DFT results

r2SCAN with HSE06 band edges gives tungsten at the tantalum position in Ta4Na2O11 in R-3c (Wyckoff site 6b, x = 0, y = 0, z = 0) a transition level above valence band (-2/-3) of 4.63 eV and a transition level below conduction band (-2/-3) of 0.38 eV.